Calculated properties

r2SCAN meta-GGA run on hexagonal Ti2AlN [P6_3/mmc, #194], Mn_N defect finished: Bader charge on Mn = -1.61 e, atomic magnetic moment of manganese = 0 Bohr magnetons, relaxation volume = 16.3 Å^3, shortest Mn-Ti interatomic distance = 2.21 Å
r2SCAN meta-GGA run on hexagonal MoC [P-6m2, #187], migration of the Mn interstitial finished: Bader charge on Mn in the most stable configuration = 0.18 e, Mn magnetic moment in the lowest-energy configuration = 0 Bohr magnetons, defect relaxation volume in the ground state = 14.9 Å^3, nearest manganese-carbon separation in the lowest-energy state = 1.73 Å
r2SCAN meta-GGA run on cubic NbC [Fm-3m, #225], Mn_i defect finished: Bader charge on Mn = 0.60 e, atomic magnetic moment of manganese = 1.48 Bohr magnetons, relaxation volume = 16.8 Å^3, shortest Mn-C interatomic distance = 1.92 Å, shortest Mn-Nb interatomic distance = 2.32 Å
r2SCAN meta-GGA run on cubic RuAl [Pm-3m, #221], Mn_Al defect, isostructural with CsCl, 108 atomic sites per supercell (remark: the lone Mn would take another site where the host is poor in Ru) finished: Bader charge on Mn = 0.71 e, shortest Mn-Ru interatomic distance = 2.58 Å, distance of the manganese atom from its nominal lattice position = 0.00 Å, Mn coordination number (CN) = 8, relaxation volume = -0.2 Å^3, isotropic part of the elastic dipole tensor = -0.3 eV